formula, symmetry, method, result
Sr4Ca4Mn5Fe3O24, P1, r2SCAN+U, manganese 3d occupation number per atom 4.8; occupied Mn 3d band centre relative to E_F -4.28 eV; iron 3d occupation number per atom 5.6; occupied Fe 3d band centre relative to E_F -5.92 eV; oxygen 2p occupation number per atom 5.1; occupied O 2p band centre relative to E_F -2.61 eV
Sc5Sb2As2, "Cmce, no. 64", r2SCAN, arsenic 4s occupation number per atom 1.6; occupied As 4s band centre relative to E_F -11.73 eV; arsenic 4p occupation number per atom 4.0; occupied As 4p band centre relative to E_F -3.75 eV
Sc2PSe, "R-3m, no. 166", r2SCAN, scandium 3d occupation number per atom 1.9; occupied Sc 3d band centre relative to E_F -3.32 eV; phosphorus 3p occupation number per atom 4.1; occupied P 3p band centre relative to E_F -3.59 eV; selenium 4p occupation number per atom 4.8; occupied Se 4p band centre relative to E_F -4.65 eV
W2CuYO8, "P2/c, no. 13", r2SCAN, oxygen 2p occupation number per atom 4.9; centre of gravity of the occupied O 2p states with respect to the top of the valence band -5.12 eV
Rh2ThGe2, "I4/mmm, no. 139", r2SCAN, thorium 6d occupation number per atom 2.7; occupied Th 6d band centre relative to E_F -2.95 eV; thorium 5f occupation number per atom 0.5; occupied Th 5f band centre relative to E_F -2.13 eV; rhodium 4d occupation number per atom 8.3; occupied Rh 4d band centre relative to E_F -3.13 eV
Ag5YS4, "Immm, no. 71", r2SCAN, silver 4d occupation number per atom 9.8; centre of gravity of the occupied Ag 4d states with respect to the top of the valence band -3.78 eV; yttrium 4d occupation number per atom 1.8; sulfur 3p occupation number per atom 4.9; centre of gravity of the occupied S 3p states with respect to the top of the valence band -3.35 eV
AgZn, Cmmm, r2SCAN, silver 4d occupation number per atom 9.9; occupied Ag 4d band centre relative to E_F -5.36 eV; zinc 3d occupation number per atom 10; occupied Zn 3d band centre relative to E_F -7.82 eV
FeV2B2, "Immm, no. 71", r2SCAN, vanadium 3d occupation number per atom 3.9; occupied V 3d band centre relative to E_F -2.30 eV; iron 3d occupation number per atom 6.7; occupied Fe 3d band centre relative to E_F -2.90 eV; boron 2p occupation number per atom 2.7; occupied B 2p band centre relative to E_F -4.29 eV